clean ruthenium (0001) surface, inhibitor layer of p-toluidine (bound by toluidine → C7H8N* + ½ H2), surface cell area 1.57 nm² by rev-vdW-DF2//r²SCAN+rVV10 (remark: r2SCAN+rVV10 missed its lab check on layers' densities and losses) => saturation coverage, until sites run out or further molecules gain over 2.0 eV less than the first 1.9 molecules per nm²
clean TiN(100), C atom (bonded to O and Co) of intact adsorbed CoCp(CO)2, areal coverage of 0.86 per square nanometer by r²SCAN ΔSCF on r²SCAN+rVV10 geometries (remark: not checked against measurements; partly dissociated, with a bond stretched by over 18%) => C 1s core-level shift (CLS) referenced to gaseous CpCo(CO)₂ (C bonded to O and Co) after addition of the adsorbate-free substrate's work function -4.02 eV, initial-state part of the C 1s shift (relative to C bonded to O and Co in gaseous CoCp(CO)2, after adding the adsorbate-free surface's work function) -1.31 eV, final-state (screening) part of the C 1s shift (relative to C bonded to O and Co in gaseous CoCp(CO)2, after adding the adsorbate-free surface's work function) -2.71 eV
a-SiO<sub>2</sub> with a surface Si-CH<sub>3</sub> concentration of 4.1 × 10¹⁴ cm⁻², etch step (*O)2Si(CH3)2 + HF(g) + NH3(g) → (*O)2SiF(CH3) + CH4(g) + NH3(g) (HF replacing CH3, with NH3 as the proton's relay), Si site with initial bond lengths Si-O 1.64, 1.65 Å and Si-C 1.84, 1.85 Å, breaking the 1.84 Å bond, 1.45 nm² cell by r²SCAN+rVV10 (remark: not checked against measurements; may include the release of crowding strain; one patch of a glass that a learned potential made; one site of one small amorphous model) => reaction energy from separated reactants to separated products -1.99 eV, energy change on forming the adsorbed products from the separated reactants -2.42 eV
amorphous HfO<sub>2</sub> surface bearing 6.7 OH groups per nm², reaction O-H* + HfCpCl3 → O-HfCl3* + CpH (HfCpCl3 = trichloro(cyclopentadienyl)hafnium) at a full inhibitor layer of bis(dimethylamino)dimethylsilane (bound by SiMe2(NMe2)2 + H* → SiC4H12N* + C2H7N; 1.7 per nm²), less one molecule per cell,, surface cell area 1.19 nm² by ωB97M-V//r²SCAN+rVV10 (remark: not checked against measurements; includes a rearrangement of the surface; one patch of a glass that a learned potential made; other bonds change too) => energy of the adsorbed products relative to the separated reactants -1.60 eV
the gas-phase dissociation MoCl3(NCMe)2 → MoCl3(NCMe) + MeCN, NCMe: acetonitrile by r²SCAN-D4//ωB97X-D3(BJ) (remark: not checked against measurements) => bond dissociation energy at 0 K 1.10 eV
perovskite-type CaTiO<sub>3</sub> in which lanthanum replaces 2 of the calcium atoms and scandium replaces 2 of the titanium atoms in 8 formula units, single quasirandom supercell with P1 symmetry at zero stress by r²SCAN+rVV10 (remark: not checked against measurements) => effective CN of Ca atoms 7.2, maximum displacement d<sub>max</sub> of Ca from its ideal site 0.29 Å, average Ti bond length 1.954 Å, d<sub>min</sub> of Ti bonds 1.865 Å, effective CN of Ti atoms 5.7, maximum displacement d<sub>max</sub> of Ti from its ideal site 0.12 Å
RuAl (space group Pm-3m), in biaxial tension in (111), equal strains in the plane, free along its normal by RPBE => average in-plane true stress at 0.8% biaxial strain 3.07 GPa, average in-plane true stress at 2% biaxial strain 7.37 GPa, average in-plane true stress at 4% biaxial strain 13.7 GPa, average in-plane true stress at 6% biaxial strain 18.9 GPa, average in-plane true stress at 8% biaxial strain 23.1 GPa
amorphous indium gallium zinc oxide with an atomic ratio of In:Ga:Zn = 4:1:1, O atom (bonded to 4 In; 2.90 Å from the defect) at an O vacancy holding two H (charge +2; as one H on metal and a hydroxyl; the missing O was bonded to 3 In and 1 Zn; nearest metals Zn at 1.9 Å, In at 2.1 Å, In at 2.2 Å, In at 2.4 Å and In at 3.6 Å) by r2SCAN (remark: not checked against measurements; a learned potential made the glass; without the cell's charged background, about 0.2 eV higher per unit of positive charge; with the core hole its sign may differ) => initial-state contribution to the O 1s binding energy shift from the average over O atoms in the defect-free film 0.50 eV, O 1s binding energy shift without final-state effects, relative to the same atom in the absence of the defect 0.14 eV